r2SCAN+rVV10 predicts that Al2Zn3Se6 (space group C2, #5) has a crystallographic density Dx of 4.70 g/cm³, an E_compound − E_competing phases of 18 meV atom⁻¹ and a cohesive energy (E_coh) of 3.51 eV per atom.
DFT (r2SCAN) predicts that FeCoNi3 (space group Cm) has a crystallographic density Dx of 8.92 g/cm³, an E_compound − E_competing phases of 55 meV atom⁻¹, a cohesive energy (E_coh) of 4.72 eV per atom and a N(EF) of 0.63 per eV per atom.
DFT-PBEsol gives ZrSiS (space group P4/nmm) a crystallographic density Dx of 5.06 g/cm³, an E_compound − E_competing phases of -125 meV atom⁻¹ and a N(EF) of 0.15 per eV per atom. Experimentally, it has a density of 4.91 g/cm³ (tetragonal, directly measured density).
DFT (r2SCAN) gives InBi2O6 (space group P321, #150) a crystallographic density Dx of 8.44 g/cm³, an E_compound − E_competing phases of 70 meV atom⁻¹, a cohesive energy (E_coh) of 3.85 eV per atom and a N(EF) of 0.20 per eV per atom.
DFT (r2SCAN) gives Er4Cu5P7 (space group I-42m) a crystallographic density Dx of 7.64 g/cm³, an E_compound − E_competing phases of 80 meV atom⁻¹ and a N(EF) of 0.14 per eV per atom.
DFT (r2SCAN) predicts that ZrPbO4 (space group I41/a, #88) has a crystallographic density Dx of 8.23 g/cm³, an E_compound − E_competing phases of 46 meV atom⁻¹ and a cohesive energy (E_coh) of 5.59 eV per atom.
DFT (r2SCAN) predicts that NbRuO4 (space group I41md, #109) has a crystallographic density Dx of 6.39 g/cm³, an E_compound − E_competing phases of 17 meV atom⁻¹, a cohesive energy (E_coh) of 6.11 eV per atom and a N(EF) of 0.11 per eV per atom.
DFT (r2SCAN) predicts that CoFe2B2 (space group P4/mbm, #127) has a crystallographic density Dx of 7.36 g/cm³, an E_compound − E_competing phases of 27 meV atom⁻¹, a cohesive energy (E_coh) of 5.52 eV per atom and a N(EF) of 0.51 per eV per atom.
r2SCAN+U+rVV10 gives CrGeSbO6 (space group P42nm, #102) a crystallographic density Dx of 6.19 g/cm³ and an E_compound − E_competing phases of -2 meV atom⁻¹.
DFT-PBEsol gives Al3Th (space group P63/mmc, #194) a crystallographic density Dx of 6.26 g/cm³, an E_compound − E_competing phases of -36 meV atom⁻¹ and a N(EF) of 0.60 per eV per atom. Measurements on it find a density of 6.141 g/cm³ (X-ray density).
DFT (r2SCAN) gives Sn16MoCa47O16 (space group I4/mmm, #139) a crystallographic density Dx of 3.87 g/cm³, an E_compound − E_competing phases of 41 meV atom⁻¹, a cohesive energy (E_coh) of 4.27 eV per atom and a N(EF) of 0.05 per eV per atom.
DFT (r2SCAN) predicts that Tl3PdBa (space group I4mm, #107) has a crystallographic density Dx of 9.80 g/cm³, an E_compound − E_competing phases of 8 meV atom⁻¹, a cohesive energy (E_coh) of 2.89 eV per atom and a N(EF) of 0.55 per eV per atom.